Simulation summary

r2SCAN+rVV10 run on F-terminated Ge(100)-(2×1) (one F per dimer atom), etch step (*Ge)2GeF2 + Br2(g) → (*Ge)GeBrF2 + *GeBr (Br2 breaking the Ge-Ge back bond; once the site has reacted with 1 F2), lateral cell size: 1.28 nm² finished: shift in the out-of-plane dipole per cell relative to the pre-step surface (positive toward vacuum, after reaction and loss of any volatile product) = 0.02 e Å
r2SCAN+rVV10 run on low-cristobalite SiO₂(101) carrying 4.9 single (Q³) SiOH groups per 100 Å², reaction Zr-O-H* + SiMe3(NMe2) → Zr-O-SiMe3* + HNMe2 (next cycle's ligand exchange; following O-H* + ZrCl4 → O-ZrCl3* + HCl and then O-ZrCl3* + H2O → O-ZrCl2(OH)* + HCl and then O-ZrCl2(OH)* + H2O → O-ZrCl(OH)2* + HCl and then O-ZrCl(OH)2* + H2O → O-Zr(OH)3* + HCl; the grafted Zr is bonded to one O and one OH of the surface), computational cell spanning 1.63 nm^2 finished: difference in surface-normal dipole per cell, reacted surface without any gaseous product minus the step's starting surface (positive towards the vacuum) = -0.07 e Å